## PbPdF6 (#148)
HSE06, on r2SCAN's cells results
slope of the HSE06 band gap with pressure: -24 meV per GPa
HSE06 gap's slope with the logarithm of the volume: 1.33 eV

## MnPdF6 (#148)
r2SCAN+U results
density: 4.34 g/cm³
energy above competing phases: 42 meV/atom

## VRu2As (#225)
GGA-PBE results
net moment: 0.47 μB/atom

## cubic nickel diphosphide (#205)
GGA-PBE results
net moment: 0.00 μB/atom

## AgSe (#194)
r²SCAN results
energy of formation: -0.01 eV/atom

## Ni3MnO4 (#221)
r2SCAN+U results
density: 6.37 g/cm³
energy above competing phases: 38 meV/atom

## Sc(SO4)Br (P4/nmm)
G0W0 with the Bethe-Salpeter equation (from r2SCAN) results
energy of the lowest direct exciton by G0W0 and the Bethe-Salpeter equation: 5.39 eV
calculated binding energy of the exciton that the optical gap counts: 1.63 eV

## NaLuSi2O4(OH)4 (#4)
r2SCAN+rVV10 results
energy of formation: -2.37 eV/atom